{"formula": "Si–O scission (cluster: Si(CH3)(OH)2-OSiH3, model for: low-k OSG, etchant: aq. HF2⁻)", "case": "explicit solvation by 2 further H2O, 1 mol dm⁻³ etchant, by an associative mechanism", "xc": "DLPNO-CCSD(T)/CBS//B3LYP-D4 plus ωB97M-V/SMD solvation", "remark": "this method missed its lab check", "Gibbs energy of activation at 25 °C taken as the largest increase from the reactants or any preceding minimum [kJ mol⁻¹]": 59.3, "common logarithm of the transition-state theory (TST) rate per bond per second in 1 molar etchant at 25 °C": 2.4}
{"formula": "aqueous-phase scission of the titanium–oxygen bond in Ti(OH)3-OTi(OH)3 (a molecular model for TiO2) by the OH⁻ ion", "case": "1 M etchant, +4 explicit H2O, hydrolytic cleavage", "xc": "ωB97M-V/SMD//B3LYP-D4", "remark": "this method missed its lab check; the metal has fewer neighbors than in many solids, so may react far more easily than its film; the metal may hold too few waters; ωB97M-V's barriers on metals are below measured ones; forms with a further bridge, which can be much lower, were left out", "Gibbs energy of activation at 25 °C taken as the largest increase from the reactants or any preceding minimum [kJ mol⁻¹]": 37.7, "common logarithm of the transition-state theory (TST) rate per bond per second in 1 molar etchant at 25 °C": 6.2}